We ran r²SCAN on orthorhombic Ba2Ag5In4 (Fmmm) and found that its R at λ = 450 nm is 57 %, its R at λ = 550 nm is 62 %, its R at λ = 633 nm is 63 % and its R at λ = 650 nm is 64 %.

When β-V2N is calculated with r²SCAN, the ε2^inter(3 eV) is 21 and the ε2^inter(5 eV) is 8.2.

We ran r²SCAN on tetragonal Sc4PtCu3 (P4/mmm) and found that its CIELAB lightness L* is 69, its CIELAB a* is 7, its colour coordinate b* is 17 and its colour coordinate C* (CIELAB) is 18.

When hexagonal TlScTe2 (P6_3/mmc) is calculated with r²SCAN+rVV10 shifted to the HSE06 gap, the static refractive index n(0) is 3.19, the ion-clamped dielectric constant is 10.2, the 589 nm refractive index is 4.10, the long-wavelength birefringence is 0.110, the Δn at 589 nm is 0.361 and the E_onset (direct absorption, α = 1/μm) is 1.87 eV.

We ran HSE on TbAlTeO6 (P312) (remark: 4f levels left out) and found that its calculated direct gap Eg^dir is 5.76 eV, its calculated energy gap including spin-orbit interaction is 5.47 eV and its calculated smallest same-k valence-to-conduction gap with SOC is 5.76 eV.

We ran r²SCAN shifted to the HSE06 gap on orthorhombic RbCuMgF6 (Imma) and found that its static refractive index n(0) is 1.55, its ion-clamped dielectric constant is 2.42, its 589 nm refractive index is 1.60, its long-wavelength birefringence is 0.055, its Δn at 589 nm is 0.077 and its Abbe no. is 16.

When monoclinic RbAgPS3 (C2/m) is calculated with r²SCAN+rVV10, the mean Bader atomic volume of rubidium is 26.1 Å^3, the mean Bader atomic volume of silver is 25.0 Å^3, the mean Bader atomic volume of phosphorus is 11.0 Å^3 and the mean Bader atomic volume of sulfur is 29.0 Å^3.

We ran r²SCAN on Ti4Ru3Cu (Pmmm) and found that its principal component of the electric field gradient at the copper site is -0.27 ×10²¹ V/m², its EFG asymmetry parameter η at the Cu site is 0.03, its abs(CQ) for Cu is 1.42 MHz and its Cu NQR frequency ν_NQR (highest line) is 0.711 MHz.

We ran r²SCAN on trigonal ordered LaNi2Ga0.5Al0.5 (P-3m1) and found that its mean Bader atomic volume of lanthanum is 23.0 Å^3, its mean Bader atomic volume of nickel is 18.0 Å^3, its mean Bader atomic volume of gallium is 17.8 Å^3 and its mean Bader atomic volume of aluminum is 10.8 Å^3.

When cubic Ba2NbMoO6 (Fm-3m) is calculated with r²SCAN+U shifted to the HSE06 gap, the static refractive index n(0) is 2.47, the ion-clamped dielectric constant is 6.09, the 589 nm refractive index is 2.91, the E_onset (direct absorption, α = 1/μm) is 2.42 eV, the calculated blueshift of the absorption onset from the bandgap is 1.24 eV and the E_onset (direct absorption, α = 10/μm) is 2.52 eV.

We ran r²SCAN on orthorhombic MgRh2Ir (Cmmm) and found that its bulk modulus is 227 GPa.

We ran r²SCAN + SOC on K2BaS12O12 (P2/c) and found that its spin splitting ΔEVB is 0.00 meV, its k-linear spin-splitting coefficient of the valence band is 0.00 eV Å, its magnitude of the conduction-band spin splitting is 0.00 meV and its coefficient α of the linear-in-k spin splitting in the conduction band is 0.00 eV Å.